Simulation summary

Task: estimate the r2SCAN+U result for spinel MnCr2O4 (remark: without scattering by spins).
Answer: κ_L along a at 300 K (BTE, r2SCAN+U) 35.90 W/mK, lattice contribution to the thermal conductivity along b at 300 K (Peierls–Boltzmann equation, r2SCAN with a Hubbard U correction) 35.90 W/mK, c-axis lattice thermal conductivity at 300 K from the Boltzmann transport equation with r2SCAN+U 35.90 W/mK, phonon thermal conductivity κ_ph in the direction where it is highest, from the Boltzmann equation with r2SCAN+U at 300 K 35.90 W/mK and average lattice thermal conductivity of the isotopically pure crystal at 300 K (BTE, r2SCAN+U) 36.18 W/mK

Q: What does DFT-r2SCAN give for SrLaMnNbO6 (P2_1, No. 4)?
A: The rigidity modulus is 64 GPa and the tensile modulus is 167 GPa.

Task: estimate the DFT-HSE06 result for Li4VO4F (Cc, No. 9).
Answer: valence band complexity factor N_v*K* from HSE06 1.0, hole mass m_h along the lowest-mass direction with the HSE06 hybrid functional 5.36 m0, HSE06-calculated hole mass m_h along the highest-mass direction 15.1 m0, minimum vertical separation between the two highest valence bands near the VBM (HSE06) 0.00 eV, assured hole complexity factor calculated with the HSE06 hybrid functional 0.8 and assured HSE06 hole DOS effective mass 5.35 m0

Task: estimate the the bands' velocities (r2SCAN, with PBEsol's spin-orbit correction) result for Hf2Zn (I4/mmm, No. 139).
Answer: r²SCAN intraband plasma frequency with spin-orbit coupling correction, if any 4.21 eV

Task: estimate the DFT-r2SCAN result for LaNb8O14 (Pbam, No. 55).
Answer: theoretical band-gap energy 0.0 eV

Task: estimate the DFT-r2SCAN result for ZnGa2GeN4 (Pmn21).
Answer: ε_∞ 5.46, lowest Γ-point optical vibrational wavenumber 134 cm-1, top of the phonon spectrum at Γ with the LO–TO correction applied 792 cm-1 and mean polar phonon frequency 513 cm-1

Q: What does harmonic phonons in HSE06 (as a correction to r2SCAN's) give for ordered Mg0.2Zn0.8O (P3m1, No. 156)?
A: The HSE06-calculated single-axis √⟨u²⟩ of O at T = 298 K is 0.082 Å and the HSE06 oxygen phonon band center is 450 cm-1.

Task: estimate the DFT-r2SCAN result for Ca3Al2Ge2 (Immm).
Answer: bulk modulus B 51 GPa